First-principles data

orthorhombic Ir4VNb2TaGe4 (Pmm2) by r2SCAN meta-GGA → shear elastic modulus 81 GPa, Young's modulus E 216 GPa
orthorhombic SnGeSi2 (Pna21) by r2SCAN meta-GGA → shear elastic modulus 51 GPa, Young's modulus E 125 GPa